Simulation summary

The (10-10) surface of NiFe in R-3m, #166 (5.0 Å thick film) was studied in LDA, where its net magnetization equals 1.7 μB per atom.
The (100) surface of CuAuSn in I4/mmm, #139 (8.1 Å thick film) was studied in r2SCAN, where its E_vac − E_F equals 4.4 eV.
Within HSE06, the (110) surface of galena (PbS) (8.5 Å thick film) is found to have a calculated minimum direct energy gap of 2.131 eV. Experiment gives bulk PbS (rocksalt, Fm-3m) a smallest direct gap of 0.41 eV (300 K, direct).
Ge5Si7 in Cm, #8 was studied in rVV10 (remark: doubtful: it includes the strain energy of another functional's geometry), where its heat of formation equals 0.0 eV atom⁻¹.
Within LDA, spinel Y2CdSe4 in Fd-3m, #227 is found to have a calculated bandgap of 0.4 eV.
Within r2SCAN, In3Al3N4P2 in P3m1, #156 is found to have a lattice constant a of 3.522 Å and a c-axis length of 17.84 Å.
The V_Zr× defect (site 1 of 2) in HfZr3Ti2N6 in P-3m1, #164 (48-atom simulation cell) was studied in PBEsol, where its average outward breathing displacement of the defect's nearest neighbours equals 0.053 Å and its largest atomic shift in the host crystal equals 0.101 Å.
The Bi_Te defect in Cd4Se3Te in P4/mmm, #123 (1 of 4 replaced) was studied in r2SCAN (remark: doubtful), where its substitution energy E_sub equals 1.5 eV.
The V_Ba× defect in BaAl4 in I4/mmm, #139 (supercell of 45 atoms, under aluminum-rich conditions) was studied in rSCAN (remark: doubtful: it includes the strain energy of another functional's geometry), where its defect formation enthalpy ΔH_f equals 1.7 eV.
Within PBEsol, the (10-10) surface of MnFeTe2 in P-3m1, #164 (3.5 Å thick film) is found to have a net magnetization of 1.5 μB per atom.
The (11-20) surface of PtCu2 in P-3m1, #164 (6.7 Å thick film) was studied in PBEsol, where its density of states within about 0.2 eV of the Fermi energy equals 0.639 states/eV per atom.
Within rVV10, the V_S× defect (site 3 of 4) in 6R-TaS2 (24-atom simulation cell) is found to have a density of states within about 0.4 eV of the Fermi energy of 0.561 states/eV per atom.
Within PET-OMat-S (machine-learned potential), OsRuP4 in P21/c, #14 is found to have a heat of formation of -0.6 eV atom⁻¹.
Within PBE, the (110) surface of Cu2InAl3 in Fmm2, #42 (6.5 Å thick film) (remark: doubtful: it includes the strain energy of another functional's geometry) is found to have an E_surf of 1.0 J m⁻².
La3In4Ga in I4/mcm, #140 was studied in PBEsol, where its density of states within about 0.4 eV of the Fermi energy equals 0.687 states/eV per atom.
ZnCd3O4 in P-43m, #215 was studied in SevenNet-l3i5 (machine-learned potential), where its Hill shear modulus equals 22.48 GPa, its modulus of elasticity (Hill average) equals 63.04 GPa, its ΔH_mix relative to ZnO (F-43m) and CdO (F-43m) equals 13.54 meV/atom, its Hill-averaged Poisson ratio equals 0.402, its aggregate compressional wave velocity V_P equals 4.732 km/s and its transverse sound velocity v_t of the polycrystalline aggregate equals 1.917 km/s.